First-principles data

With DFT-r2SCAN, we obtain for CoSi2 (space group Fm-3m) (fluorite-type structure, in compression along [100], other stresses relaxed) a transverse strain along [010] at 12% compressive strain of 4.7 %.
Calculations on RuCp2 adsorbed on α-cristobalite SiO2(101) with 2.4 OSiMe3 and 2.4 OH per nm² (non-dissociative adsorption, θ = 0.61 nm⁻²) with rev-vdW-DF2//r2SCAN+rVV10 (remark: not checked against measurements; one of several forms of this termination) yield an adsorption energy, defined as E(adsorbate/surface) − E(surface) − E(free adsorbate) of -0.43 eV.
Calculations on the gas-phase dissociative electron attachment e⁻ + VOBr2 → VOBr + Br⁻ with CCSD(T)//ωB97X-D3(BJ) (remark: not checked against measurements; some of this molecule's thresholds have a large triples correction) yield a thermochemical threshold at 0 K of 0.31 eV.
With transition-state theory on r2SCAN+rVV10, we obtain for the reaction Ru(tmm)(CO)3 → Ru(CO)3* + tmm* (Ru(tmm)(CO)3 = tricarbonyl(trimethylenemethane)ruthenium) at a full inhibitor layer of butylphosphonic acid (bound by BuPO3H2 → PC4H10O3* + ½ H2; 5.4 per nm²) on clean Cu(111) (1.48 nm² supercell, gas pressure 10 Pa) (remark: not checked against measurements; a surface atom is drawn up, over an unknown barrier; from a constrained structure, not a true saddle; its electronic state is in doubt; with estimated vibrations) an activation energy of the reaction from the adsorbed state, from the local Arrhenius slope at 250 °C of 3.38 eV, a log10 of the first-order pre-exponential factor for reaction of the adsorbed species in s⁻¹ at 250 °C of 13.3, a log10 of the first-order rate constant for reaction of the adsorbed species, in s⁻¹, at 250 °C of -19.3 and a lg of the reactive collision probability at the surface at 250 °C of -34.3.
Calculations on slip by [010] on (001) in TiAl3 (space group I4/mmm) (between atomic planes 2.14 Å apart) with DFT-r2SCAN (remark: not checked against measurements) yield an unstable stacking-fault energy, relaxed only along the normal of 2028 mJ/m², a normalised shear displacement at the peak of the γ-line, out-of-plane relaxation only of 0.5 and an ideal shear strength (atoms relaxed only normal to the slip plane) of 17.08 GPa.
With r2SCAN-D4//ωB97X-D3(BJ), we obtain for the gas-phase dissociative ionization e⁻ + MoOCl(OiPr) → MoOCl + OiPr⁺ (rearranged) + 2 e⁻ (remark: not checked against measurements) a thermochemical threshold at 0 K of 9.82 eV.
Calculations on the reaction Ir(MeCp)(chd)(g) + 63/2 N2O(g) → Ir(s) + 12 CO2(g) + 63/2 N2(g) + 15/2 H2O(g) (chd: 1,3-cyclohexadiene) with ωB97M(2) with measured sublimation enthalpies (remark: the same calculation in ωB97M-V missed its lab check) yield a heat of reaction at 298 K (ΔH) of -95.88 eV.
Calculations on AlMe2(OiPr) adsorbed on bare monoclinic ZrO2(-111) (non-dissociative adsorption, θ = 0.75 nm⁻²) with HSE06-D3//r2SCAN+rVV10 (remark: not checked against measurements; counts from the monomer, though the vapour can be largely dimers) yield an adsorption energy, defined as E(adsorbate/surface) − E(surface) − E(free adsorbate) of -3.60 eV.